DFT-PBEsol gives the (001) surface of manganous sulfide (MnS) [Fm-3m, cubic] (film thickness 9.9 Å) (remark: not the ground state) an average distance from each atom to its closest neighbor of 2.442 angstrom, a slab thickness between the outermost nuclei of 7.647 angstrom and a closest atom–atom distance of 2.428 angstrom. DFT-PBE predicts that ordered Ga0.5Al0.5P0.75As0.25(010) [Cm, monoclinic] (film thickness 3.9 Å) has an average distance from each atom to its closest neighbor of 2.322 angstrom, a slab thickness between the outermost nuclei of 2.756 angstrom and a closest atom–atom distance of 2.304 angstrom. DFT-PBEsol predicts that the (101) surface of dizirconium silicide (Zr2Si) [I4/mcm, tetragonal] (film thickness 4.1 Å) has an average distance from each atom to its closest neighbor of 2.683 angstrom, a slab thickness between the outermost nuclei of 2.580 angstrom and a closest atom–atom distance of 2.571 angstrom. DFT-PBEsol gives MgS2(11-20) [R-3m, rhombohedral] (film thickness 3.9 Å) an average distance from each atom to its closest neighbor of 2.207 angstrom, a slab thickness between the outermost nuclei of 2.347 angstrom and a closest atom–atom distance of 2.107 angstrom. DFT-PBEsol gives Mn3Ir(0001) [P63/mmc, hexagonal] (film thickness 8.0 Å) (remark: doubtful) an average distance from each atom to its closest neighbor of 2.352 angstrom, a slab thickness between the outermost nuclei of 5.985 angstrom and a closest atom–atom distance of 2.308 angstrom. DFT-PBE predicts that VNbO4(100) [I-4m2, tetragonal] (film thickness 7.8 Å) has an average distance from each atom to its closest neighbor of 1.909 angstrom, a slab thickness between the outermost nuclei of 6.316 angstrom and a closest atom–atom distance of 1.807 angstrom. DFT-PBE gives GaAl5As6(100) [C2/m, monoclinic] (film thickness 20.0 Å) an average distance from each atom to its closest neighbor of 2.606 angstrom, a slab thickness between the outermost nuclei of 18.70 angstrom and a closest atom–atom distance of 2.510 angstrom. DFT (r2SCAN) gives zinc-blende gallium(III) antimonide(110) [F-43m, cubic] (film thickness 6.6 Å) an average distance from each atom to its closest neighbor of 2.650 angstrom, a slab thickness between the outermost nuclei of 4.854 angstrom and a closest atom–atom distance of 2.639 angstrom. DFT-PBEsol gives the (11-20) surface of dibarium nitride (Ba2N) [R-3m, rhombohedral] (film thickness 5.9 Å) an average distance from each atom to its closest neighbor of 2.488 angstrom, a slab thickness between the outermost nuclei of 4.169 angstrom and a closest atom–atom distance of 2.420 angstrom. DFT-PBE gives a (111) film of NiAs2 (about 10 Å thick, with Bi for the outermost As) an average distance from each atom to its closest neighbor of 2.550 angstrom, a thickness excluding van der Waals radii of 9.448 angstrom and a shortest interatomic distance between a substituted site and the remainder of the film of 2.787 angstrom. DFT-PBEsol predicts that a (11-20) slab of ZrWC2 (slab thickness of about 9 Å, indexed in the ordered cell, W atoms nearest the surface replaced with Mo) has an average distance from each atom to its closest neighbor of 2.136 angstrom, a thickness excluding van der Waals radii of 7.909 angstrom and a shortest interatomic distance between a substituted site and the remainder of the film of 2.025 angstrom. DFT (LDA) predicts that MgAg(110) [Pm-3m, cubic] (film thickness 6.9 Å) has an average distance from each atom to its closest neighbor of 2.759 angstrom, a slab thickness between the outermost nuclei of 4.720 angstrom and a closest atom–atom distance of 2.708 angstrom. DFT (LDA) predicts that B3As2Sb(100) [Imm2, orthorhombic] (film thickness 5.2 Å) has an average distance from each atom to its closest neighbor of 2.060 angstrom, a slab thickness between the outermost nuclei of 3.966 angstrom and a closest atom–atom distance of 2.011 angstrom. DFT-PBE gives rutile manganese(IV) oxide(100) (film thickness 6.7 Å) (remark: not the ground state) an average distance from each atom to its closest neighbor of 1.856 angstrom, a slab thickness between the outermost nuclei of 6.242 angstrom and a closest atom–atom distance of 1.827 angstrom. DFT-PBE gives the (010) surface of TiNbAl6 [C2/m] (5.8 Å film) an average distance from each atom to its closest neighbor of 2.700 angstrom, a slab thickness between the outermost nuclei of 3.924 angstrom and a closest atom–atom distance of 2.673 angstrom. rev-vdW-DF2 predicts that an isolated sheet of SnBiInTe4 [R3m, rhombohedral] (1-layer) has an average distance from each atom to its closest neighbor of 3.050 angstrom, a thickness excluding van der Waals radii of 10.99 angstrom and a lattice parameter a of 4.365 angstrom. DFT-PBE predicts that the (11-20) surface of Rb6PAs [P-6m2] (15.3 Å film) has an average distance from each atom to its closest neighbor of 3.460 angstrom, a slab thickness between the outermost nuclei of 13.66 angstrom and a closest atom–atom distance of 3.330 angstrom. DFT-PBEsol gives AgInSn(010) [Amm2, orthorhombic] (film thickness 3.5 Å) an average distance from each atom to its closest neighbor of 2.790 angstrom, a slab thickness between the outermost nuclei of 3.856 angstrom and a closest atom–atom distance of 2.783 angstrom. DFT-PBE predicts that GaAlNAs(11-20) [P3m1, trigonal] (film thickness 9.0 Å) has an average distance from each atom to its closest neighbor of 2.028 angstrom, a slab thickness between the outermost nuclei of 8.413 angstrom and a closest atom–atom distance of 1.812 angstrom. DFT-PBE predicts that PbSbO2Br(100) [I4mm, tetragonal] (film thickness 7.9 Å) has an average distance from each atom to its closest neighbor of 2.330 angstrom, a slab thickness between the outermost nuclei of 6.293 angstrom and a closest atom–atom distance of 1.969 angstrom. DFT-PBE gives PbBi(110) [P4/mmm, tetragonal] (film thickness 5.0 Å) an average distance from each atom to its closest neighbor of 3.236 angstrom, a slab thickness between the outermost nuclei of 2.197 angstrom and a closest atom–atom distance of 3.162 angstrom. DFT-PBE predicts that the (11-20) surface of TaNbC2 [P-6m2] (7.6 Å film) has an average distance from each atom to its closest neighbor of 2.143 angstrom, a slab thickness between the outermost nuclei of 5.980 angstrom and a closest atom–atom distance of 2.033 angstrom. DFT-PBE predicts that D022 tantalum trialuminide(100) (film thickness 9.7 Å) has an average distance from each atom to its closest neighbor of 2.716 angstrom, a slab thickness between the outermost nuclei of 7.771 angstrom and a closest atom–atom distance of 2.660 angstrom. DFT (r2SCAN) predicts that Ag4WO4(001) [I4/mmm, tetragonal] (film thickness 4.8 Å) has an average distance from each atom to its closest neighbor of 2.106 angstrom, a slab thickness between the outermost nuclei of 2.695 angstrom and a closest atom–atom distance of 1.882 angstrom.